DFT results

(10-10)-oriented hexagonal AgAlO2 surface (No. 194) by the study of adsorption in HSE06 (starting from r2SCAN's structures) -> H adsorption energy (HSE06) 0.52 eV
(120)-oriented orthorhombic ordered Mg0.5Zn0.5O surface (No. 33) by the study of adsorption in HSE06 (starting from r2SCAN's structures) (remark: at this coverage) -> H adsorption energy (HSE06) 0.512 eV